| crystal | space group | system | functional | nearest-neighbour B–As distance, charge state 0 [angstrom] | off-center displacement of B (charge state 0) [angstrom] |
|---|---|---|---|---|---|
| ordered In0.75Al0.25As | P-43m, No. 215 | B_In, alloy with ordered site occupancies | r2SCAN+rVV10 | 2.17 | 0.02 |